Ca2BiIrO8 (calcium bismuth iridium oxide) in Cmmm, n-type conduction / HSE06 with spin–orbit coupling (remark: The electrons are so heavy that they may hop rather than move in bands, which the calculation assumes) / thermoelectric power at 900 K and a carrier density of 1e+18 cm⁻³: 123 uV/K / thermoelectric power at 900 K and a carrier density of 1e+19 cm⁻³: -577 uV/K / thermoelectric power at 900 K and a carrier density of 1e+20 cm⁻³: -409 uV/K / thermoelectric power at 900 K and a carrier density of 1e+21 cm⁻³: -205 uV/K
CrV3Se6 (chromium vanadium selenide) in P-1 / r²SCAN / mean on-site interatomic force constant (IFC) for Cr: 117 N/m / mean on-site interatomic force constant (IFC) for V: 113 N/m / mean on-site interatomic force constant (IFC) for Se: 119 N/m
ZrCoP (zirconium cobalt phosphide) in Pnma / HSE06 with spin–orbit coupling / σ_a/τ (undoped, 300 K): 16 ×10¹⁸ per Ω m s / σ_a/τ (undoped, 600 K): 16 ×10¹⁸ per Ω m s / σ_a/τ (undoped, 900 K): 17 ×10¹⁸ per Ω m s / intrinsic b-axis conductivity normalised by the relaxation time τ at 300 K: 30 ×10¹⁸ per Ω m s / intrinsic b-axis conductivity normalised by the relaxation time τ at 600 K: 39 ×10¹⁸ per Ω m s / intrinsic b-axis conductivity normalised by the relaxation time τ at 900 K: 50 ×10¹⁸ per Ω m s
Ba-Pt compound BaPt in P63/mmc, n-type conduction / HSE06 with spin–orbit coupling / thermoelectric power at 600 K and a carrier density of 1e+18 cm⁻³: -23 uV/K / thermoelectric power at 600 K and a carrier density of 1e+19 cm⁻³: -23 uV/K / thermoelectric power at 600 K and a carrier density of 1e+20 cm⁻³: -27 uV/K / thermoelectric power at 600 K and a carrier density of 1e+21 cm⁻³: -46 uV/K
Ca2MgFe(CO3)4 in P-1 / r²SCAN+U / E_form: -2.24 eV atom⁻¹
CuMg2Co3O8 (copper magnesium cobalt oxide) in R3m / r²SCAN+U and HSE06 / band center of the strongest IR absorption: 556 1/cm / intensity of the strongest IR band: 2083 km/mol / total infrared absorption intensity: 6755 km/mol / max. polar LO freq.: 743 1/cm
Ca(AsF6)2 in P-4m2 / r²SCAN+rVV10 and r²SCAN / mean optical dielectric constant: 1.93
MgHfN2 (magnesium hafnium nitride) in Pnma / r²SCAN / band center of the strongest IR absorption: 352 1/cm / intensity of the strongest IR band: 1326 km/mol / total infrared absorption intensity: 5389 km/mol / max. polar LO freq.: 774 1/cm
Ba3Te4O11 in P-1 / r²SCAN / E_form: -1.95 eV atom⁻¹
BaPdPtSb2 (barium palladium platinum antimonide) in I4/mmm / PBEsol with spin–orbit coupling / RMS Fermi speed: 0.47 ×10⁶ m/s / ω_log: 9.1 meV / root-mean-square phonon energy ħω_2 weighted by electron–phonon coupling: 12 meV / Eliashberg function moment 2∫ω α²F(ω) dω: 69 meV² / phonon energy at 50% of the integrated e-ph coupling strength λ: 9.2 meV / energy of the highest-frequency phonon mode: 25 meV
MgAl2Se4 in R-3m, at 300 K / r²SCAN+rVV10 / 50% thermal conductivity accumulation frequency: 65 1/cm / 90% thermal conductivity accumulation frequency: 118 1/cm
Ru2TiGe in Fm-3m, holes / HSE06 with spin–orbit coupling / maximum S²σ/τ at 300 K: 5.8 ×10¹⁰ W/(m K² s) / maximum S²σ/τ at 600 K: 16 ×10¹⁰ W/(m K² s) / maximum S²σ/τ at 900 K: 28 ×10¹⁰ W/(m K² s)
Ru2O5 (ruthenium oxide) in C2/m / r²SCAN and PBEsol+U / max. polar LO freq.: 840 1/cm
AgBi2S3Cl in P21/m / r²SCAN with spin–orbit coupling (remark: The undoped crystal's own electrons and holes change the coefficient by 10 μV/K or more up to 10¹⁸ per cm³ at 600 K and up to 10¹⁹ at 900 K, and the second set's often at heavier doping and lower temperature too. Those values hang on the gap, and on giving electrons and holes the same relaxation time. r2SCAN usually makes a gap too narrow. HSE06 gives these bands a gap of 1.16 eV) / Seebeck coefficient α at 600 K without doping: 33 uV/K / Seebeck coefficient α at 900 K without doping: 90 uV/K
Ba2AuInO4 in P4/mmm, holes / r²SCAN with spin–orbit coupling / thermoelectric power at 300 K and a carrier density of 1e+18 cm⁻³: 698 uV/K / thermoelectric power at 300 K and a carrier density of 1e+19 cm⁻³: 500 uV/K / thermoelectric power at 300 K and a carrier density of 1e+20 cm⁻³: 307 uV/K / thermoelectric power at 300 K and a carrier density of 1e+21 cm⁻³: 148 uV/K
Sc3IrO7 in C2221 / r²SCAN / calculated E_g: 0.43 eV
omega-Ti / r²SCAN / rms vibrational amplitude of titanium along a single axis at T = 298 K: 0.077 Å
ordered Ba0.5Sr0.5O in R-3m / r²SCAN / dimensionless Fröhlich coupling strength for electrons: 2.79 / electron polaron binding energy E_p: 154 meV / electron polaron mass: 0.99 m₀ / Fröhlich coupling constant α for holes: 5.21 / hole polaron binding energy: 299 meV / mean polar LO phonon energy: 53 meV
SrAg2GeS4 in I222 / r²SCAN / optical dielectric constant: 6.08 / lattice contribution to the permittivity ε_latt: 6.88 / refraction index: 2.47 / Δn: 0.246 / optical reflectivity at photon energies below E_g: 0.179 / high-frequency polarizability α_∞: 27.2 Å³ per formula unit
Ba3Bi2FeO9 (barium bismuth iron oxide) in P-3m1 / r²SCAN+U / mean atomic volume: 14.9 A^3/atom
SrSbF5 in P21/c / r²SCAN / calculated E_g: 4.84 eV
Pb2O3 (lead oxide) in P21/c / r²SCAN / mean polar LO phonon energy: 44 meV
Nd2RhSi3 (neodymium rhodium silicide) in P6/mmm / r²SCAN / λ: 0.47 / Σλ_ν/λ for the three lowest phonon branches (ν = 1–3): 15 % / T_c (superconducting, no 4f moments): 0.98 K / T_c (anisotropic gap, no 4f moments): 1.4 K / McMillan superconducting critical temperature in the absence of 4f moments: 1.1 K / superconducting T_c^AD with 4f magnetism ignored: 1.2 K
HoHO in F-43m / r²SCAN (remark: without LO-TO splitting) / highest Γ-point phonon frequency: 1120 1/cm
Ba7Ti(BO3)6 in R-3 / r²SCAN / mean on-site interatomic force constant (IFC) for Ba: 105 N/m / mean on-site interatomic force constant (IFC) for Ti: 338 N/m / mean on-site interatomic force constant (IFC) for B: 589 N/m / mean on-site interatomic force constant (IFC) for O: 281 N/m
half-Heusler ZrNiGe / r²SCAN / mean polar LO phonon energy: 34 meV
NbO-type WN / PBEsol with spin–orbit coupling / temperature coefficient of resistivity at 300 K: 0.40 % per K / electrical resistivity at 77 K: 2.4 μΩ-cm / electrical resistivity ρ at 300 K of a 8 nm wire oriented along the most favourable of the three axes: 33 μΩ-cm / current-weighted MFP at 300 K: 6.2 nm / Drude relaxation time at 300 K: 8.7 fs / electronic thermal conductivity LσT at 300 K (Wiedemann–Franz): 40 W/mK
NaCdPO4 in Pnma, evaluated at temperature T = 600 K / r²SCAN / κ_ph ∥ a: 1.3 W/mK / phonon thermal conductivity along b: 1.8 W/mK / lattice thermal conductivity κ_l in the c direction: 1.6 W/mK
1T-Ta2CS2 in P-3m1 / PBEsol with spin–orbit coupling / median phonon energy weighted by contribution to the resistivity at 77 K: 13 meV
Ag3SiF7 in Cm / r²SCAN (remark: signs depend on the cell's orientation) / linear EO (Pockels) coefficient r42: 0.56 pm/V / linear EO (Pockels) coefficient r13: -0.40 pm/V / linear EO (Pockels) coefficient r62: 0.35 pm/V / linear EO (Pockels) coefficient r33: -0.05 pm/V
ZnBeTe2 (zinc beryllium telluride) in Cm / r²SCAN and r²SCAN+rVV10 (remark: signs depend on the cell's orientation) / linear EO (Pockels) coefficient r11: -1.72 pm/V / linear EO (Pockels) coefficient r42: 1.49 pm/V / linear EO (Pockels) coefficient r23: 1.27 pm/V / linear EO (Pockels) coefficient r31: 1.07 pm/V / linear EO (Pockels) coefficient r53: 0.98 pm/V / linear EO (Pockels) coefficient r33: -0.89 pm/V
Pb2Te3 in C2/c / r²SCAN+rVV10 / mean on-site interatomic force constant (IFC) for Pb: 42 N/m / mean on-site interatomic force constant (IFC) for Te: 63 N/m